DFT results

At the HSE06 level, the (1 0 0) facet of dititanium carbide [Pnma] (9.9 Å thick film) shows a work function Φ of 2.4 eV. At the PBEsol level, the (10-10) surface of ScAu5 [P-62m] (13.0 Å film) shows a work function Φ of 4.8 eV. At the r²SCAN+rVV10 level, a sheet of matlockite-type PbFI (2 layers thick) shows an average nearest-neighbor distance ⟨d$_{NN}$⟩ of 2.817 Å, a z$_{max}$ − z$_{min}$ of the atomic positions of 15.21 Å and an average interlayer distance d of 9.108 Å. At the r²SCAN+D3(BJ) level, a neutral Se-on-Te antisite (site 3 of 3) in Hf2TaSe3Te3 [P3m1] (36-atom cell) shows a density of states within about 0.4 eV of the Fermi energy of 0.329 states/eV per atom. At the SOGGA level, TiMoC$_{2}$ [R3m] shows a density of states within about 0.4 eV of the Fermi energy of 0.101 states/eV per atom. At the SOGGA level, neutral Si on the Ni site in E-phase TiNiSi (relative to the pure elements, supercell of 24 atoms) (remark: doubtful: it includes the strain energy of another functional's geometry) shows a defect formation enthalpy ΔH$_{f}$ of 0.9 eV. At the r²SCAN+rVV10 level, the (0 1 0) facet of CaLaCuTe$_{3}$ [P2$_{1}$/m] (6.4 Å thick film) shows a calculated E$_{g}$^dir of 0.652 eV. At the PBEsol level, UCoGa$_{5}$ [P4/mmm] shows a unit-cell edge length a of 4.178 Å and a unit cell dimension c of 6.595 Å. Measurements on UCoGa5 (P4/mmm) find a = 4.236, c = 6.728 Å (HoCoGa5 type, diffraction). At the optB88-vdW level, the (010) surface of Pd3Au4 [Immm] (3.9 Å film) shows a density of states within about 0.2 eV of the Fermi energy of 0.795 states/eV per atom. At the PBEsol level, I substituting for S (site 4 of 4) in 8H-ZnS [P63mc] (3.12% I) (remark: doubtful: the moment doesn't fit the electron count, so bands are partly filled on this k-mesh) shows a net spin magnetic moment per cell of 0.774 Bohr magnetons and a maximum atom-resolved spin moment of 0.038 Bohr magnetons. According to v2-sregTM, the (1 1 0) facet of YScIrNi [F-43m] (11.6 Å thick film) has a density of states within about 0.2 eV of the Fermi energy of 0.587 states/eV per atom. At the PET-OMat-S (machine-learned potential) level, TiPtCo$_{2}$ [P2$_{1}$/m] shows a Debye characteristic temperature from elastic data of 364.3 K. According to vdW-DF2, Ag substituting for Pd (4-fold site) in MgLa2Pd3As4 [C222] (1 in 9) (remark: doubtful: it relaxed to a cell whose proportions differ from the given one's by over 8%) has a density of states within about 0.4 eV of the Fermi energy of 0.345 states/eV per atom. According to BEEF-vdW, the (1 1 0) facet of Sc$_{4}$PtIn$_{3}$ [P4/mmm] (4.6 Å thick film) (remark: doubtful: it includes the strain energy of another functional's geometry) has a surface energy γ of 1.0 J/m². According to PBEsol, TiTa$_{4}$NbGe$_{3}$ [R3] (remark: doubtful) has a unit cell dimension c of 17.13 Å. At the r2SCAN level, the (0 1 0) facet of NbFeGe [Pnma] (7.6 Å thick film) shows an average nearest-neighbor distance ⟨d$_{NN}$⟩ of 2.454 Å, an extent of the slab's atomic coordinates along the surface normal of 6.384 Å and a shortest interatomic distance of 2.338 Å. At the mBEEF level, the (1 0 1) facet of Y$_{3}$ScAg$_{2}$ [P4/mmm] (6.8 Å thick film) (remark: doubtful: it includes the strain energy of another functional's geometry) shows a surface energy γ of 1.0 J/m². At the HSE06 level, O substituting for N in Ta2CN [Cmc21] (1 in 8) (remark: doubtful: it includes the strain energy of another functional's geometry) shows a ΔE$_{sub}$ of -1.8 eV. According to mTASK, Cs$_{2}$LiBi [Cmcm] has a calculated maximum gap around the Fermi energy of 2.800 eV and a calculated occupied-unoccupied gap of 2.800 eV. According to rev-vdW-DF2, Te substituting for I in SbSeI [P21/c] (1 in 12) has a unit-cell edge length a of 4.139 Å, a unit cell dimension b of 10.46 Å, a unit cell dimension c of 8.724 Å, a ⟨d⟩ from the doped site to its 2 NNs of 2.987 Å and a relative variation of the volume per atom of -0.640 %. At the r2SCAN level, the (1 1 0) facet of Ti$_{2}$TaMo$_{3}$ [P4mm] (8.9 Å thick film) shows a surface energy γ of 2.4 J/m². According to r2SCAN, the (0 1 0) facet of PtPd$_{4}$Bi [C2/m] (8.5 Å thick film) has a surface energy γ of 1.5 J/m². According to optPBE-vdW, a neutral Fe-on-Ni antisite in Fe4CoPd2Ni [P4/mmm] (32-atom cell) has a density of states within about 0.4 eV of the Fermi energy of 1.005 states/eV per atom, a spin polarisation of the electronic states near the Fermi level of -41.09 %, a net spin magnetic moment per cell of 55.62 Bohr magnetons and a maximum atom-resolved spin moment of 2.663 Bohr magnetons. At the PBEsol level, the (1 1 0) facet of ordered Cd$_{0.5}$Zn$_{0.5}$S [Pmc2$_{1}$] (6.8 Å thick film) shows a surface energy γ of 0.4 J/m². At the PBEsol level, a neutral vacant N site (site 2 of 4) in ZrTi$_{4}$NbN$_{6}$ [P2/m] (24-atom supercell) shows a density of states within about 0.4 eV of the Fermi energy of 0.444 states/eV per atom. At the r2SCAN level, an Al atom occupying a Si lattice site (next to 2 Hf, 5 Si, 2 Ti and 1 Zr) in ordered Hf$_{0.5}$Zr$_{0.25}$Ti$_{0.25}$Si$_{2}$ [C222] (dopant: Al, 12.5%) shows a unit-cell edge length a of 8.578 Å, a unit cell dimension b of 8.902 Å, a unit cell dimension c of 5.013 Å, a ⟨d⟩ from the doped site to its 10 NNs of 2.786 Å and a relative variation of the volume per atom of 1.912 %. At the PBEsol level, a neutral O interstitial in Sc3In2GaN6 [P-3m1] (36-atom cell, from the pure elements) shows a defect formation enthalpy ΔH$_{f}$ of -0.1 eV. According to HSE06, PdCo$_{3}$SiGe$_{3}$ [Cm] has a density of states within about 0.4 eV of the Fermi energy of 0.289 states/eV per atom. At the r2SCAN level, an O atom occupying a N lattice site (next to 3 Mo and 3 W) in WMo$_{2}$CrN$_{4}$ [P-6m2] (sublattice concentration 1/16) shows a density of states within about 0.4 eV of the Fermi energy of 0.555 states/eV per atom. According to r2SCAN, the (10-10) surface of ThNF [R-3m] (6.9 Å film) has an average nearest-neighbor distance ⟨d$_{NN}$⟩ of 2.286 Å, an extent of the slab's atomic coordinates along the surface normal of 6.337 Å and a shortest interatomic distance of 2.019 Å. At the PET-OMAD-S (machine-learned potential) level, a Nb atom occupying a Hf lattice site in CaHfIr [P4/nmm] (sublattice concentration 1/8) shows a ΔE$_{sub}$ of 0.9 eV. At the r2SCAN level, a neutral vacant Sb site in Y$_{8}$SnSb$_{3}$Te$_{4}$ [R-3m] (32-atom supercell) shows an average outward breathing displacement of the defect's nearest neighbours of -0.030 Å and a maximum displacement of a host atom from its unrelaxed position of 0.069 Å.